Simulation summary

## CaSi (Cmcm), Ca interstitial
DFT (r2SCAN) results
remark: not checked against measurements; uses lower magnetic states in which it wasn't relaxed
migration volume ΔVm (∥ a): 8.8 Å3
effective attempt frequency ν* from the Vineyard formula, a direction: 2.0 THz
magnitude of the imaginary frequency at the saddle point for migration along a: 2.8 THz